Computed values

r²SCAN+rVV10 run on a free-standing (001) film of 6 cation layers cut from tetragonal (P42/nmc) HfO2, indexed on a 3.6 × 3.6 × 5.2 Å cell, with 1 × (O added as a peroxide) on each face per 25 Å² cell (remark: not checked against measurements; it may have no barrier to the lower form; only metastable) finished: surface energy (mean of both faces, relative to the crystal and free O2 at 0 K) = 1.75 J/m^2, energy with respect to the bulk monoclinic (P21/c) phase and isolated O₂ at 0 K = 589.4 meV per cation, energy of the peroxide-bearing film minus that of the bare film and the O₂ consumed, per added O = -0.046 eV, E − E_min (E_min: lowest energy found for this film) = 27 meV per cation, abs(E_vac(top face) − E_vac(bottom face)) = 0.11 eV, ΔIP vs. bare film (bulk VBM reference, mean of both surfaces) = -0.07 eV
ωB97M-V//r²SCAN+rVV10 run on tricarbonyl(1,3-cyclohexadiene)ruthenium adsorbed on β-Si3N4(0001) with 6.0 F and 6.0 NH per nm², coverage 0.67 per nm², intact (remark: not checked against measurements) finished: E_ads (negative for stable adsorption) = -0.69 eV
r²SCAN with semicore states run on amorphous InGaZnO4, O atom (bonded to 3 Ga at 1.84 to 1.96 Å), defect-free, quenched sample 7 (remark: such values missed their lab check; a learned potential made the glass) finished: ¹⁷O quadrupolar coupling constant C_Q = 4.84 MHz
HSE06 ΔSCF run on simulation model 2 of a non-crystalline HfO₂ layer over non-crystalline SiO₂, Hf atom (bonded to 7 O at 2.08 to 2.42 Å; 6.0 Å into the amorphous HfO2 from the interface) in a stack (remark: atoms' shifts narrowly missed their lab check; one small model of the interface; the frozen core made Hf's shifts 21% too large in test molecules) finished: Hf 4f chemical shift from the average binding energy in the bulk-like region of the amorphous HfO₂ = -0.08 eV